DFT results

When a substitutional oxygen impurity at the nitrogen site (ON) (site 1 of 3) in Nb4Ta2CN5 (space group P-6m2) (on 1 of 20 sublattice sites) is calculated with r²SCAN, the substitution energy is -1.74 eV.
When a substitutional aluminum impurity at the germanium site (AlGe) (next to 4 Sn) in SnGe2 (space group I-4m2) (on 1 of 20 sublattice sites) is calculated with PET-MAD-S 1.6 (machine-learned potential), the substitution energy is 0.35 eV.
We ran r²SCAN on a substitutional cesium impurity at the rubidium site (Cs_Rb) in VCu2RbS4 (space group Ama2) (on 1 of 4 sublattice sites) and found that its substitution energy is -0.15 eV.
When a substitutional carbon impurity at the silicon site (CSi) (next to 4 Mo, 2 Si and 4 Ti) in Mo2Ti4Si5 (space group C2/c) (on 1 of 20 sublattice sites) is calculated with HSE, the substitution energy is 3.65 eV.
We ran PET-OMat-S (machine-learned potential) on a substitutional silicon impurity at the palladium site (SiPd) (site 2 of 2) in D022 Pd3Nb (space group I4/mmm) (on 1 of 27 sublattice sites) and found that its substitution energy is 0.37 eV.
We ran MACE-MPA-0 (machine-learned potential) on a substitutional oxygen impurity at the carbon site (OC) (site 2 of 4) in Si3C2Sn (space group P3m1) (on 1 of 12 sublattice sites) and found that its substitution energy is -2.35 eV.
When a substitutional silver impurity at the magnesium site (AgMg) in Pt9YMg2 (space group P4/mmm) (on 1 of 4 sublattice sites) is calculated with AM05 (remark: doubtful: it includes the strain energy of another functional's geometry), the substitution energy is 2.55 eV.
We ran GGA-PBEsol on a substitutional palladium impurity at the tantalum site (PdTa) in tantalum(V) oxide (Ta2O5) (space group Cmmm) (on 1 of 8 sublattice sites) and found that its substitution energy is 10.92 eV.
When a substitutional niobium impurity at the scandium site (NbSc) in Ga2Pt2ScCa (space group P-3m1) (on 1 of 6 sublattice sites) is calculated with PET-OMat-S (machine-learned potential), the substitution energy is 1.53 eV.
When a substitutional silver impurity at the magnesium site (AgMg) in HgCd2MgTe4 (space group Pm) (on 1 of 4 sublattice sites) is calculated with r2SCAN+D3(BJ) (remark: doubtful), the substitution energy is 2.49 eV.
We ran MACE-MPA-0 (machine-learned potential) on a substitutional manganese impurity at the cobalt site (MnCo) in Ni9CoFe2 (space group P4/mmm) (on 1 of 4 sublattice sites) and found that its substitution energy is -0.63 eV.
We ran HSE on a substitutional gallium impurity at the indium site (GaIn) (site 1 of 3) in β-indium sulphide (on 1 of 16 sublattice sites) (remark: doubtful: it includes the strain energy of another functional's geometry) and found that its substitution energy is 0.14 eV.
We ran r²SCAN on a substitutional phosphorus impurity at the arsenic site (PAs) in Sn2AsTe (space group R3m) (on 1 of 7 sublattice sites) and found that its substitution energy is 0.18 eV.
When a substitutional antimony impurity at the tin site (SbSn) (next to 3 Ge and 1 Sn) in Sn3Ge5Si4 (space group Cm) (on 1 of 9 sublattice sites) is calculated with SevenNet-0 (machine-learned potential), the substitution energy is 0.08 eV.
When Sb substituting for Bi in BaPd4BiP2 (space group P4/mmm) (1 in 4) is calculated with rMS-RPBEl (remark: doubtful: it includes the strain energy of another functional's geometry), the substitution energy is -0.53 eV.
We ran SCAN+rVV10 on a substitutional phosphorus impurity at the nitrogen site (PN) in RuCaBN (space group P4/nmm) (on 1 of 8 sublattice sites) (remark: doubtful: it includes the strain energy of another functional's geometry) and found that its substitution energy is -0.25 eV.
We ran r2SCAN+rVV10 on a substitutional gold impurity at the tungsten site (AuW) in tungstic oxide (WO3) (space group Pm-3m) (on 1 of 8 sublattice sites) and found that its substitution energy is 12.36 eV.
When a substitutional arsenic impurity at the tellurium site (AsTe) (site 2 of 2) in SnZnAg2STe3 (space group Cm) (on 1 of 12 sublattice sites) is calculated with rev-vdW-DF2 (remark: doubtful: it includes the strain energy of another functional's geometry), the substitution energy is 0.60 eV.
When a substitutional cadmium impurity at the aluminum site (CdAl) (6-fold site) in Al7Mg2Ba3 (space group R-3m) (on 1 of 28 sublattice sites) is calculated with r2SCAN+SOC, the substitution energy is 0.01 eV.
When a substitutional carbon impurity at the nitrogen site (CN) (site 3 of 4) in Ti5HfN6 (space group P4/mmm) (on 1 of 24 sublattice sites) is calculated with r2SCAN+rVV10 (remark: doubtful), the substitution energy is 1.63 eV.
We ran OFR2 on Sn substituting for Ir in B2 IrAl (space group Pm-3m) (1 in 16) and found that its substitution energy is 4.61 eV.
We ran SevenNet-0 (machine-learned potential) on a substitutional bromine impurity at the fluorine site (BrF) in rhodium trifluoride (RhF3) (space group Fd-3m) (on 1 of 24 sublattice sites) and found that its substitution energy is 1.29 eV.
When a substitutional iridium impurity at the tin site (IrSn) in TiSn2O4 (space group P4_2/mbc) (on 1 of 8 sublattice sites) is calculated with r2SCAN+D3(BJ), the substitution energy is 4.56 eV.
We ran DFT-LDA on a substitutional arsenic impurity at the tellurium site (AsTe) in CdAg2SiSe2Te2 (space group Fmm2) (on 1 of 8 sublattice sites) (remark: doubtful: it includes the strain energy of another functional's geometry) and found that its substitution energy is 0.57 eV.